Computed values

| Compound | Symmetry | Case | Method | Remark | Result |
|---|---|---|---|---|---|
| AgTi3S6 | #163 | Br_{S} center, site fraction 1/24 | r2SCAN+SOC | - | density of states within about 0.4 eV of the Fermi level 0.509 states/eV per atom |
| AlCrHfC | #187 | - | HISS | - | density of states within about 0.4 eV of the Fermi level 0.240 states/eV per atom; spin polarisation near the Fermi level -16.91 %; largest spin moment on one atom 2.489 μB |
| LaIr2Ga2 | I4/mmm | neutral Ga vacancy, 25-atom cell | HSE06 | - | density of states within about 0.4 eV of the Fermi level 0.410 states/eV per atom |
| SnInPt2Ba | #2 | C_{i}⁰ center, calculated in a cell of 30 atoms | PBEsol | - | density of states within about 0.4 eV of the Fermi level 0.528 states/eV per atom |
| SnIn2GeTe4 | #10 | Bi_{Te} center (next to 2 Ge, 3 In and 1 Sn), 6.25% Bi-doped | r²SCAN | - | density of states within about 0.4 eV of the Fermi level 0.389 states/eV per atom |
| Cu4AgCa | #216 | - | HSE03 | - | density of states within about 0.4 eV of the Fermi level 0.338 states/eV per atom |
| L11 PtCu | R-3m | Cd substituting for Pt, 25% Cd | WC | - | density of states within about 0.4 eV of the Fermi level 0.498 states/eV per atom |
| NbTiSi2As2 | #99 | Nb_{Ti}⁰ center, calculated in a cell of 24 atoms | PBEsol+SOC | - | density of states within about 0.4 eV of the Fermi level 0.280 states/eV per atom |
| Cr3Si | Pm-3n | Sn substituting for Cr, 1 in 24 | r2SCAN+SOC | - | density of states within about 0.4 eV of the Fermi level 0.694 states/eV per atom |
| A15 Nb3Pb | Pm-3n | - | r²SCAN | - | density of states within about 0.4 eV of the Fermi level 1.102 states/eV per atom |
| In4HfMg3 | #12 | Zn_{Mg} center (next to 4 Hf and 8 In), site fraction 1/12 | PBEsol | - | density of states within about 0.4 eV of the Fermi level 0.468 states/eV per atom |
| PtTi3 | #223 | - | r2SCAN+SOC | - | density of states within about 0.4 eV of the Fermi level 1.159 states/eV per atom |
| GaY8Te4S3 | #166 | V_{Y}⁰ center (3-fold site), calculated in a cell of 32 atoms | PBEsol | - | density of states within about 0.4 eV of the Fermi level 0.376 states/eV per atom |
| LaZnSi | P-6m2 | Ag substituting for Zn, 1 in 8 | LDA | - | density of states within about 0.4 eV of the Fermi level 0.669 states/eV per atom |
| Ir4TiLa2Ge3 | #115 | Ir_{i}⁰ center, calculated in a cell of 30 atoms | r²SCAN | - | density of states within about 0.4 eV of the Fermi level 0.517 states/eV per atom |
| Cr2Sc2CSi2 | #12 | Cr_{Sc}⁰ center, calculated in a cell of 28 atoms | LDA | doubtful: the run may have ended in a false, metastable or unconverged electronic or spin state | density of states within about 0.4 eV of the Fermi level 0.665 states/eV per atom; net spin moment of the cell 0.000 μB; largest spin moment on one atom 0.000 μB |